Computed values

1. amorphous Ni$_{50}$Zr$_{50}$ with one Ni atom replaced by Hf, mean over sites: PBEsol on r2SCAN geometries (remark: not checked against measurements; a learned potential made the glass; only 1 site gave a value; sites were chosen for an easy hop of the host's atom) energy barrier for hopping into an adjacent Ni vacancy 0.12 eV